| Crystal | Space group | Method | Hyperbolic spectral bandwidth Δ(ħω) [eV] | Interband ε2 averaged over 800–2500 nm |
|---|---|---|---|---|
| LaYRh2 | #123 | r2SCAN | 0.00 | 36 |
| Zr2Ni2SnSb | #122 | r2SCAN | 0.00 | 1.3 |
| MgAg2Bi | P4/mmm | r2SCAN | 0.00 | 26 |
| Y3NiSn3Ge2 | #189 | r2SCAN | 0.00 | 36 |